Computed values

When PuNpO₅ in C2/c, monoclinic is calculated with r²SCAN shifted to the HSE06 gap, the refractive index n (λ → ∞) is 2.19, the high-frequency relative permittivity is 4.79, the 589 nm refractive index is 2.36, the long-wavelength birefringence is 0.197, the birefringence value (Δn) at λ = 589 nm is 0.366 and the direct absorption edge (α = 1 μm⁻¹) is 2.46 eV.
When Co₂Fe₃WP₆O₂₄ in R3, rhombohedral is calculated with r²SCAN+U, the elastic modulus c11 is 247 GPa, the elastic modulus c12 is 119 GPa, the elastic modulus c13 is 93.6 GPa, the elastic modulus c33 is 200 GPa, the elastic modulus c44 is 44.8 GPa and the elastic modulus c14 is -1.2 GPa.